{"compound": "EuPtN", "space_group": "P42/mmc", "method": "r2SCAN", "net magnetization [μ_B/atom]": 2.27}
{"compound": "AlHTe", "space_group": "#148", "method": "r2SCAN", "net magnetization [μ_B/atom]": 0.00}
{"compound": "UNiSr2O6", "space_group": "#14", "method": "r²SCAN+U", "net magnetization [μ_B/atom]": 0.00}
{"compound": "Rh2LuGe2", "space_group": "#139", "method": "r2SCAN", "net magnetization [μ_B/atom]": 0.00}